Formula & Case & Functional & Remark & Result \\
\hline
gaseous GaH(NH2) & name: amidohydridogallium & B2GP-PLYP-D3(BJ)//ωB97X-D3(BJ) & not checked against measurements & ionisation energy (vertical) 7.98 eV; adiabatic ionization energy (AIE) 6.75 eV; EA_v 0.69 eV; AEA 1.13 eV; VDE (anion) 1.47 eV \\
gaseous RuOI & name: iodooxoruthenium & r2SCAN-D4//ωB97X-D3(BJ) & not checked against measurements; a ground state's spin is unsure; lacks the spin-orbit correction & ionisation energy (vertical) 8.90 eV \\
gaseous PH2Et & name: ethylphosphine & r2SCAN-D4//ωB97X-D3(BJ) & this method's mean absolute error is over its lab check's limit & ionisation energy (vertical) 9.24 eV \\
gaseous c-Si5H10 & name: cyclopentasilane & r2SCAN-D4//ωB97X-D3(BJ) & this method's mean absolute error is over its lab check's limit & ionisation energy (vertical) 9.09 eV; AEA 0.52 eV \\
gaseous CNMe & name: methyl isocyanide & CCSD(T)//ωB97X-D3(BJ) & - & ionisation energy (vertical) 11.30 eV; adiabatic ionization energy (AIE) 11.26 eV \\
gaseous La(tBu)Cl2 & name: (tert-butyl)dichlorolanthanum & r2SCAN-D4//ωB97X-D3(BJ) & not checked against measurements & ionisation energy (vertical) 7.52 eV; AIE (cation rearranges) 6.70 eV; EA_v 1.00 eV; AEA 1.10 eV; VDE (anion) 1.16 eV \\
gaseous C2F4 & name: tetrafluoroethylene & ωB97M-V//ωB97X-D3(BJ) & - & ionisation energy (vertical) 10.34 eV; adiabatic ionization energy (AIE) 9.77 eV \\
gaseous InMe2(SiCl3) & name: dimethyl(trichlorosilyl)indium & ωB97M-V//ωB97X-D3(BJ) & not checked against measurements & ionisation energy (vertical) 9.11 eV; adiabatic ionization energy (AIE) 8.24 eV; EA_v 0.58 eV; AEA 1.29 eV; VDE (anion) 2.12 eV \\
gaseous LuBr2 & name: lutetium dibromide & r2SCAN-D4//ωB97X-D3(BJ) & not checked against measurements & ionisation energy (vertical) 7.06 eV; adiabatic ionization energy (AIE) 6.88 eV; EA_v 1.44 eV; AEA 1.56 eV; VDE (anion) 1.71 eV \\
gaseous Ti(OtBu)2 & name: bis(tert-butoxo)titanium & PBE0-D3(BJ)//ωB97X-D3(BJ) & not checked against measurements & ionisation energy (vertical) 6.32 eV; adiabatic ionization energy (AIE) 6.06 eV; EA_v 0.37 eV; AEA 0.44 eV; VDE (anion) 0.45 eV \\
gaseous AlCl2(NiPr2) & name: dichloro(diisopropylamido)aluminium & B2GP-PLYP-D3(BJ)//ωB97X-D3(BJ) & - & ionisation energy (vertical) 8.47 eV \\
gaseous Zr(NEtMe)2 & name: bis(ethylmethylamido)zirconium & PBE0-D3(BJ)//ωB97X-D3(BJ) & not checked against measurements; a ground state's spin is unsure & ionisation energy (vertical) 5.46 eV; AIE (cation rearranges) 4.99 eV; EA_v 0.23 eV; AEA 0.33 eV \\
gaseous GeH3(vinyl) & name: vinylgermane & PBE0-D3(BJ)//ωB97X-D3(BJ) & not checked against measurements & ionisation energy (vertical) 10.03 eV; adiabatic ionization energy (AIE) 9.46 eV \\
gaseous POF3 & name: phosphoryl fluoride & B2GP-PLYP-D3(BJ)//ωB97X-D3(BJ) & not checked against measurements & ionisation energy (vertical) 13.44 eV; adiabatic ionization energy (AIE) 12.47 eV; AEA 0.10 eV; VDE (anion) 3.21 eV \\
gaseous Ti(SiH3)Cl3 & name: trichloro(silyl)titanium & B2GP-PLYP-D3(BJ)//ωB97X-D3(BJ) & not checked against measurements & ionisation energy (vertical) 9.60 eV; AIE (cation rearranges) 7.91 eV; EA_v 1.90 eV; AEA 2.48 eV; VDE (anion) 2.87 eV \\
gaseous MoCp(CO) & name: carbonyl(cyclopentadienyl)molybdenum & CCSD(T)//ωB97X-D3(BJ) & a ground state's spin is unsure & ionisation energy (vertical) 6.69 eV; adiabatic ionization energy (AIE) 6.50 eV \\
gaseous LuF3 & name: lutetium trifluoride & ωB97M-V//ωB97X-D3(BJ) & not checked against measurements; unsure, as CCSD(T) disagrees & ionisation energy (vertical) 13.57 eV \\
gaseous La(OH) & name: hydroxolanthanum & B2GP-PLYP-D3(BJ)//ωB97X-D3(BJ) & not checked against measurements; not a one-electron transition, so may not be a spectrum's first strong band & ionisation energy (vertical) 5.44 eV \\
gaseous Rh(thd)(CO)2 & name: dicarbonyl(2,2,6,6-tetramethyl-3,5-heptanedionato)rhodium & PBE0-D3(BJ)//ωB97X-D3(BJ) & not checked against measurements & ionisation energy (vertical) 8.08 eV; adiabatic ionization energy (AIE) 7.89 eV; AEA 0.69 eV; VDE (anion) 1.85 eV \\
gaseous HfCp(OH)2 & name: (cyclopentadienyl)dihydroxohafnium & PBE0-D3(BJ)//ωB97X-D3(BJ) & not checked against measurements & ionisation energy (vertical) 5.96 eV; adiabatic ionization energy (AIE) 5.86 eV; AEA 0.08 eV; VDE (anion) 0.58 eV \\
gaseous MeCH=NH & name: ethanimine & PBE0-D3(BJ)//ωB97X-D3(BJ) & - & ionisation energy (vertical) 10.06 eV; adiabatic ionization energy (AIE) 9.25 eV \\
gaseous ZrCl3(OEt) & name: trichloro(ethoxo)zirconium & PBE0-D3(BJ)//ωB97X-D3(BJ) & not checked against measurements & ionisation energy (vertical) 10.69 eV; adiabatic ionization energy (AIE) 10.08 eV; EA_v 0.27 eV; AEA 0.96 eV; VDE (anion) 1.87 eV \\
gaseous HfF4(py) & name: tetrafluoro(pyridine)hafnium & B2GP-PLYP-D3(BJ)//ωB97X-D3(BJ) & not checked against measurements & ionisation energy (vertical) 10.73 eV; adiabatic ionisation energy (cation relaxes to weakly associated fragments) 10.09 eV; EA_v 0.31 eV; AEA 0.94 eV; VDE (anion) 1.54 eV \\
gaseous TaCl4(dmp) & name: tetrachloro(3-dimethylaminopropyl)tantalum & r2SCAN-D4//ωB97X-D3(BJ) & not checked against measurements & ionisation energy (vertical) 8.95 eV; EA_v 1.44 eV; AEA 1.73 eV; VDE (anion) 1.95 eV \\